First-principles data

[DFT (PBEsol)] NdRhIn5 (P4/mmm): mass density = 8.53 g/cm³, density of states at the Fermi level = 0.28 per eV per atom